## Mg2CdTe3 in Imm2, (100) surface
r2SCAN+rVV10 results
surface energy: 0.4 J m⁻²

## (103) NaIn2S3 surface in Immm
r2SCAN+rVV10 results
surface energy: 0.4 J m⁻²

## (101) RuBe3 surface in Pmma
DFT (r2SCAN) results
remark: may be polar
surface energy: 2.6 J m⁻²

## RbCoMn2O6 in P-31m, (0001) surface, another cut
r2SCAN+U results
remark: may be polar
surface energy: 1.0 J m⁻²

## (110) AgGaSi2P4 surface in Pc
r2SCAN+rVV10 results
remark: may be polar
surface energy: 0.9 J m⁻²

## (001) Ca3LaHfTaO9 surface in P21/c
DFT (r2SCAN) results
surface energy: 1.3 J m⁻²

## (100) NaNbO2F2 surface in P21
DFT (r2SCAN) results
surface energy: 0.3 J m⁻²

## InAl(BO3)2 in R-3, (10-14) surface
DFT (r2SCAN) results
surface energy: 1.0 J m⁻²

## (11-20) Pb4Bi3 surface in R-3
r2SCAN+rVV10 results
surface energy: 0.4 J m⁻²

## SiSF8 in R3m, (11-20) surface
r2SCAN+rVV10 results
surface energy: 0.1 J m⁻²

## (0001) HfTa8Pt8AuAl9 surface in P31m
DFT (r2SCAN) results
remark: may be polar
surface energy: 1.9 J m⁻²

## (001) Ta3GaC surface in Cmcm
DFT (r2SCAN) results
surface energy: 2.6 J m⁻²

## (101) Ba2CaZn2As2F4 surface in I4/mmm
DFT (r2SCAN) results
surface energy: 0.6 J m⁻²

## (130) Sc3P2S surface in Immm
DFT (r2SCAN) results
surface energy: 0.8 J m⁻²

## (101) β-cristobalite-type germanium dioxide surface in I-42d
DFT (r2SCAN) results
remark: may be polar
surface energy: 2.0 J m⁻²

## (1-11) Y2AgBiAl2Ti2O12 surface in P1
DFT (r2SCAN) results
surface energy: 1.3 J m⁻²

## (110) CuGaSi2As4 surface in Pc
DFT (r2SCAN) results
surface energy: 0.7 J m⁻²

## (110) MnAlSi surface in I4mm, spin polarisation off
DFT (r2SCAN) results
surface energy: 2.1 J m⁻²

## (013) ordered ScGa0.5Al0.5 surface in Amm2
DFT (r2SCAN) results
surface energy: 1.4 J m⁻²

## SrCaIn4Sb2As2 in P21/m, (110) surface
r2SCAN+rVV10 results
surface energy: 0.7 J m⁻²

## (001) TlScZr3Ti4O16 surface in P1
DFT (r2SCAN) results
surface energy: 0.1 J m⁻²

## SrHfS2 in P63/mmc, (10-11) surface
DFT (r2SCAN) results
surface energy: 0.7 J m⁻²

## BaCaAu4 in P6/mmm, (0001) surface
DFT (r2SCAN) results
surface energy: 0.8 J m⁻²

## ZnAs in Pbca, (100) surface
r2SCAN+rVV10 results
surface energy: 0.7 J m⁻²